{"compound": "monoclinic (P21/c) ZrO2 with La on 3.12% of cation sites and F on 1.56% of anion sites", "system": "fully relaxed, single Zr31LaO63F SQS", "method": "r²SCAN+rVV10", "remark": "not checked against measurements", "mean electronic dielectric constant": 4.85}
{"compound": "interstitial In in 42% H a-SiC:H", "system": "q = +1 e, Fermi level in mid-gap, arithmetic mean over the global-minimum sites of the cells", "method": "DD-PBE0 on r²SCAN geometries", "remark": "not checked against measurements; the glass is a bond-switching model", "dissolution energy with respect to a free In atom [eV]": -0.20}
{"compound": "polar orthorhombic (Pca21) ZrO2 with Sc on 6.25% of the cation sites and V on 6.25% of the cation sites", "system": "stress-free, one quasi-random Zr28Sc2V2O64 cell", "method": "r²SCAN+rVV10", "ε_r^S (static, mean)": 32.2, "static dielectric constant along the long a axis at fixed strain": 24.3, "ε_22(0), electronic plus ionic, at fixed strain": 33.4, "ε_c at fixed strain (static, polar axis)": 38.9}
{"compound": "gaseous Fe(CO)3(PH3)", "system": "name: tricarbonyl(phosphine)iron", "method": "PBE0-D3(BJ)//ωB97X-D3(BJ)", "remark": "not checked against measurements; a ground state's spin is unsure", "IE_v [eV]": 7.35, "adiabatic ionisation potential (AIP) [eV]": 6.74, "electron affinity (vertical) [eV]": 0.93}
{"compound": "Sc-substituted AlN in the layered hexagonal phase, kept flat, with Sc at 16.7% cation-site occupancy", "system": "on a wurtzite-phase (0001) template at -2% epitaxial strain, single quasirandom Al40Sc8N48 supercell", "method": "HSE06 on r²SCAN+rVV10 geometries", "remark": "not checked against measurements", "total energy relative to the wurtzite-structure film [meV per formula unit]": 487.8}
{"compound": "Sb on Ge's site in free-standing monolayer GeSe (puckered)", "method": "HSE", "remark": "one charge is never the lowest in HSE06 (negative U); such values missed their lab check", "E(+1/0) - E_VBM [eV]": 1.08, "E_CBM - E(+1/0) [eV]": 0.82, "ε(+1/0) − E_vac [eV]": -4.03, "E(0/-1) - E_VBM [eV]": 1.00, "E_CBM - E(0/-1) [eV]": 0.91, "ε(0/-1) − E_vac [eV]": -4.12}
{"compound": "dissociative attachment of a free electron to RuI4 (gas phase, products RuI3⁻ and I)", "method": "ωB97M-V//ωB97X-D3(BJ)", "remark": "not checked against measurements; unsure, as CCSD(T) disagrees", "0 K thermochemical threshold energy [eV]": -2.49}
{"compound": "bare Ru(0001)", "system": "TiCl4 adsorbed on a full inhibitor layer of aniline (bound by aniline → C6H6N* + ½ H2; 1.9 per nm²), less one molecule per cell,, 1.57 nm² cell", "method": "optB88-vdW//r²SCAN+rVV10", "remark": "not checked against measurements", "adsorption energy for molecular (undissociated) adsorption, negative if favorable [eV]": -2.93}
{"compound": "silicon (Si)", "space_group": "Fd-3m", "system": "tensile loading in the [210] direction, uniaxial stress state", "method": "r²SCAN", "lowest phonon frequency at 20% tensile strain (small-supercell wavevectors, translational modes excluded, negative if imaginary) [THz]": 3.62}
{"compound": "La-substituted m-phase ZrO2 (P21/c) with a La cation fraction of 6.25% and a compensating O-vacancy fraction of 1.56%", "system": "fully relaxed, single Zr30La2O63 SQS", "method": "GGA-PBEsol", "ε_r^S (static, mean)": 21.5, "smallest principal component of the clamped static dielectric tensor": 17.8, "ε_2^S (static, ε_1^S ≤ ε_2^S ≤ ε_3^S, principal values)": 22.6, "largest principal static ε_r at constant strain": 24.1}
{"compound": "the gas-phase ion-pair formation e⁻ + CH2FCH2F → CH2FCHF⁺ + H⁻ + e⁻", "system": "parent molecule: 1,2-difluoroethane", "method": "CCSD(T)//ωB97X-D3(BJ)", "remark": "not checked against measurements", "0 K thermochemical threshold energy [eV]": 12.02}
{"compound": "fluorinated monoclinic HfO2(-111), with 18.3 F per nm²", "system": "surface Hf atom (bonded to 4 F and O, and to C of the adsorbate; 0.2 Å below the adsorbate-free surface's top heavy atom) beside reacted InMe3 (split into C2H6In (on F) and CH3 (on Hf)), coverage 0.76 per nm²", "method": "PBEsol ΔSCF on r²SCAN+rVV10 geometries", "remark": "its lab check passed, but had no case like this; the surface is metastable, as it has a lower form; its calibration, in a metal, may not carry over; other products may be lower; less sure for a transition metal in a compound", "Hf 4f7/2 binding energy (referenced to the vacuum level of the adsorbate-free surface, calibrated to one measured line) [eV]": 23.95}
{"compound": "the gas-phase dissociation Ru(allyl)2(cod)⁺ → Ru(allyl)2⁺ + cod", "system": "cod: 1,5-cyclooctadiene", "method": "ωB97M-V//ωB97X-D3(BJ)", "remark": "not checked against measurements", "dissociation energy (T = 0 K) [eV]": 2.00}
{"compound": "the aqueous cleavage of the Si-O bond of Si(OH)3-OH by HF with HCl", "system": "3 further explicit waters, etchant at 1 mol/L, its parts already together, associative path", "method": "B3LYP-D4/C-PCM", "remark": "this method missed its lab check", "increase in Gibbs energy at 25 °C across the pair of points setting the barrier in ωB97M-V [kJ/mol]": 59.3}
{"compound": "third transition state in the aqueous cleavage of the Ti-N bond of Ti(OH)3-NHTi(OH)3 (a cluster model of the oxidised surface of a nitride of Ti) by HO2⁻ (keeping its O-O bond)", "system": "3 further explicit waters, etchant at 1 mol/L, a path on which the metal first binds the new group; at this point: Ti-N breaks", "method": "B3LYP-D4/C-PCM", "r(Ti–N_leaving) [Å]": 3.042, "imaginary frequency magnitude [cm^-1]": 112}
{"compound": "amorphous SiO2 with 4.1 OH per 100 Å² of surface", "system": "(1-ethyl-1,4-cyclohexadiene)(ethylbenzene)ruthenium adsorbed on a full inhibitor layer of butylphosphonic acid (bound by BuPO3H2 + OH* → PC4H10O3* + H2O; 3.4 per nm²), 10 Pa gas pressure, 1.45 nm² cell", "method": "transition-state theory on r²SCAN+rVV10", "remark": "not checked against measurements; one patch of a glass that a learned potential made; the slab has a lower form; with estimated vibrations", "log10 θ_mol,eq (fractional, non-reactive) at 250 °C": -8.0}
{"compound": "Si substituting for Ru at the Σ3 (111)[1-10] symmetric tilt grain boundary in CsCl-type RuAl", "system": "1.62 solute atoms/nm²", "method": "r²SCAN + Landauer transport", "remark": "this method missed its lab check on pure metals' clean boundaries; may not be converged", "excess specific resistance relative to the clean boundary [fΩ m²]": 0.43, "area-specific resistance [fΩ m²]": 1.93, "mean electron reflectance [%]": 72.8, "area-normalized Landauer conductance [×10¹⁵ S/m²]": 0.3774}
{"compound": "amorphous indium gallium zinc oxide (In:Ga:Zn = 5:1:6 in atomic ratio) with interstitial hydrogen", "system": "sample average", "method": "HSE06 (relaxed in HSE06) + transition-state theory with r²SCAN prefactors", "remark": "a learned potential made the glass; the activation energy is too high, to judge by measurements", "log10 defect diffusivity (cm²/s), 100 °C, E_F at conduction band minimum, trapping at q = -1": -15.9, "log10 defect diffusivity (cm²/s), 200 °C, E_F at conduction band minimum, trapping at q = -1": -12.8, "log10 defect diffusivity (cm²/s), 300 °C, E_F at conduction band minimum, trapping at q = -1": -10.9, "log10 defect diffusivity (cm²/s), 400 °C, E_F at conduction band minimum, trapping at q = -1": -9.5}
{"compound": "bare Ru(0001) versus methylated amorphous SiO2 (a model of SiOCH), with 2.8 Si-CH3 and 1.4 OH per nm²", "system": "initial uptake of tricarbonyl(trimethylenemethane)ruthenium after the inhibitor trimethoxy(propyl)silane (100 Pa; a full layer wherever it stays), precursor at 10 Pa", "method": "transition-state theory on rev-vdW-DF2//r²SCAN+rVV10 (no better than guessing on published processes)", "remark": "this method missed its lab check on sticking probabilities; first steps on ideal surfaces, not a film's selectivity; one patch of a glass that a learned potential made; the slab may have a lower form; this approach missed its lab check on selectivity; uptake on Ru(0001) may be too high; uptake on SiOCH may be too low", "orders of magnitude by which uptake on Ru(0001) is faster than on SiOCH at 150 °C": 1.5}
{"compound": "tetragonal rutile tin dioxide", "system": "Ni_Sn center, charge state 0, 1×10²⁰ defects per cm³", "method": "r²SCAN + T-matrix and Boltzmann transport", "remark": "this method missed its lab check", "mean phonon-defect scattering rate τ⁻¹ at 1.5 THz from the mass perturbation V_M alone [ns⁻¹]": 0.20, "mean phonon-defect scattering rate τ⁻¹ at 2 THz from the mass perturbation V_M alone [ns⁻¹]": 0.66, "mean phonon-defect scattering rate τ⁻¹ at 3 THz from the mass perturbation V_M alone [ns⁻¹]": 4.3, "mean phonon-defect scattering rate τ⁻¹ at 4 THz from the mass perturbation V_M alone [ns⁻¹]": 21, "mean phonon-defect scattering rate τ⁻¹ at 6 THz from the mass perturbation V_M alone [ns⁻¹]": 40, "mean phonon-defect scattering rate τ⁻¹ at 8 THz from the mass perturbation V_M alone [ns⁻¹]": 34}
{"compound": "first intermediate in the aqueous cleavage of the Si-O bond of Si(OSiH3)F2-OSiH3 (a cluster model of SiO2) by HO2⁻ (keeping its O-O bond)", "system": "3 further explicit waters, etchant at 1 mol/L, associative path; at this point: adduct", "method": "ωB97M-V/SMD//B3LYP-D4", "WBI of the Si–O bond to the leaving group": 0.65, "intrinsic atomic orbital (IAO) charge on the Si center [e]": 1.93, "intrinsic atomic orbital (IAO) charge of the departing oxygen [e]": -1.00}
{"compound": "(011)-twinned MnP-type NiSi with Ni replaced by Al at the twin boundary", "system": "1.51 solute atoms/nm²", "method": "r²SCAN + Landauer transport", "remark": "this method missed its lab check on pure metals' clean boundaries; may not be converged", "excess specific resistance relative to the clean boundary [fΩ m²]": -0.050, "area-specific resistance [fΩ m²]": 1.78, "mean electron reflectance [%]": 50.1, "area-normalized Landauer conductance [×10¹⁵ S/m²]": 0.2809}
{"compound": "wurtzite GaN with Y on 16.7% of the cation sites", "system": "(0001) film at +1% biaxial strain, one quasi-random Ga40Y8N48 cell", "method": "GGA-PBEsol", "remark": "the same calculation in r2SCAN+rVV10 missed its lab check", "optical dielectric constant normal to the c-axis": 6.34, "ε_zz^∞ (z ∥ c)": 6.43}
{"compound": "freestanding (010)-oriented monoclinic Hf0.5Zr0.5O2 (P21/c) thin film with a thickness of 6 cation layers", "system": "Hf/Zr alternating plane by plane, 1×2 in-plane cell, unpassivated", "method": "r²SCAN+rVV10", "remark": "not checked against measurements", "mid-film cation–anion polar displacement (in-plane magnitude) [Å]": 0.050, "out-of-plane cation–anion polar displacement magnitude δ_⊥ at the film center [Å]": 0.006}
{"compound": "the reaction Al(N(CH3)2)2(CH3)* → Al(N(CH3)2)2* + CH3* on Al-terminated γ-TiAl(110)", "method": "harmonic transition-state theory on rev-vdW-DF2", "remark": "this method missed its lab check on barriers; the saddle has no imaginary mode on a rigid slab", "log10(k_f/s⁻¹) at 200 °C": 5.5, "log10(k_f/s⁻¹) at 300 °C": 6.9, "log10(k_f/s⁻¹) at 400 °C": 7.8, "log10 of the reverse reaction rate per site in s⁻¹ at unit coverages and 300 °C": 8.0, "log10 of the reaction probability per incident gas molecule at 300 °C": 0.0}
{"compound": "NH2/NH-terminated amorphous Si3N4 (4.3 NH2/nm², 4.3 NH/nm²)", "system": "reaction N-H* + MoCl5 → N-MoCl4* + HCl at a full inhibitor layer of pivalic acid (bound by tBuCOOH + NH2* → C5H9O2* + NH3; 3.4 per nm²), less one molecule per cell,, 10 Pa gas pressure, 1.16 nm² cell", "method": "transition-state theory on r²SCAN+rVV10", "remark": "not checked against measurements; from a constrained structure, not a true saddle; its edge-sharing tetrahedra may be unusually reactive; one patch of a glass that a learned potential made; the slab has a lower form; the true top may be higher; with estimated vibrations", "log10 of the site-normalized net reaction rate in s⁻¹ at 250 °C, with competing channels neglected": 2.4, "log10 of the site-normalized net reaction rate in s⁻¹ at 400 °C, with competing channels neglected": 2.3, "log10 of the site-normalized net reaction rate in s⁻¹ at 550 °C, with competing channels neglected": 2.0}
{"compound": "Ca-Si co-doped wurtzite AlN with 25% Ca and 25% Si on the cation sites", "system": "0 GPa, one Al24Ca12Si12N48 quasirandom supercell, lowest of the unconstrained ferroelectric switching paths found, 48 formula units", "method": "r²SCAN", "remark": "not checked against measurements; the path passes a structure below both polar states", "ferroelectric switching energy barrier [meV per formula unit]": 25.2}
{"compound": "gas-phase reaction Al(C2H5)2Cp → Al(C2H5)Cp + C2H5", "method": "a collision-limit estimate on r²SCAN-D4//PBE0-D3(BJ) with Lindemann falloff", "remark": "not checked against measurements", "log10(k_max / s⁻¹) at 300 °C in 100 Pa N2, with k_max an upper bound on the rate constant": -4.5}
{"compound": "Mo(CH3NCH2)(N(CH3)2)3 adsorbed on Si-terminated tetragonal MoSi2(112)", "method": "rev-vdW-DF2", "net QTAIM charge on the adsorbate [e]": -1.36, "work function change upon adsorption at one adsorbate per 1.65 nm² [eV]": -1.30, "highest harmonic wavenumber of the adsorbate [cm^-1]": 3047}
{"compound": "shorted thin-film capacitor of wurtzite-structured AlN(0001) with Ta-terminated TaC(111) as top and bottom electrodes", "system": "thickness 8 cation planes, B1-TaC strained in plane to the ferroelectric, atomically sharp interfaces, monodomain", "method": "PBEsol with a finer k-mesh on r²SCAN+rVV10 geometries", "remark": "the same calculation in HSE06 missed its lab check", "electron barrier height for polarization directed away from the interface [eV]": 2.23, "φ_Bn at the interface where P points from the film into the electrode [eV]": 1.45, "E_F − E_V at the interface that the polarisation points away from [eV]": 1.97, "hole barrier Φ_h at the interface with positive bound polarization charge [eV]": 2.75}
{"compound": "gaseous BEtCl2", "system": "name: dichloro(ethyl)borane", "method": "ωB97X-D3(BJ)", "ZPE correction [eV]": 1.973}
{"compound": "NiAs-type platinum monobismuthide", "method": "RPBE + Boltzmann transport with electron-phonon scattering", "remark": "the same calculation in r2SCAN missed its lab check", "electron-phonon resistivity at 295 K along [100] [μΩ cm]": 11.1, "ρ_c(295 K), phonon-limited [μΩ cm]": 16.5, "295 K lattice-scattering resistivity ρ_ph (harmonic mean over the three principal axes) [μΩ cm]": 12.5, "carrier mean free path of the electrons at 295 K, as the ρλ product over the electron-phonon resistivity [nm]": 8.11}